| compound | symmetry | method | remark | enthalpy of mixing ΔH_mix from the C2/m end members NbTi2Te6 and NbTi2Se6 [meV atom⁻¹] |
|---|---|---|---|---|
| NbTi2TeSe5 | Cm | HSE06 | doubtful: it includes the strain energy of another functional's geometry | 3.852 |